HSE06 run on MnPdIrO6 [P-31c] finished: magnitude of the largest Mn magnetic moment within atomic spheres = 3.92 Bohr magnetons, magnitude of the largest Ir magnetic moment within atomic spheres = 1.00 Bohr magnetons, magnitude of the largest O magnetic moment within atomic spheres = 0.17 Bohr magnetons, magnitude of the largest Pd magnetic moment within atomic spheres = 0.10 Bohr magnetons
HSE06 run on NaAgCoBr4 [I-4] finished: magnitude of the largest Co magnetic moment within atomic spheres = 2.63 Bohr magnetons